tetragonal La$_2$AsPO$_8$ (space group I$\bar{4}$, no. 82) by vdW-DF-cx -> theoretical VBM–CBM gap 4.29 eV